DFT results

[r²SCAN+rVV10] CuSbP2Te6 (R-3, No. 148): compression modulus = 25 GPa
[r2SCAN] Zr24W7ReN48 (Cm, No. 8): V/N = 12.5 Å³ per atom
[LDA] ScB4 (P4/mbm, No. 127): theoretical density = 3.25 g cm⁻³, energy relative to competing phases = 58 meV per atom, DOS(EF) = 0.12 per eV per atom
[r2SCAN] rock-salt LiBr: shear modulus = 19 GPa, elastic modulus = 46 GPa; vs experiment: shear modulus = 14.7 GPa (rock salt, 300 K, Hill average of single-crystal elastic constants, ultrasonic pulse), Young's modulus = 37.67 GPa (NaCl structure, polycrystal, 298 K, Voigt-Reuss-Hill average of single-crystal constants, from single-crystal elastic constants)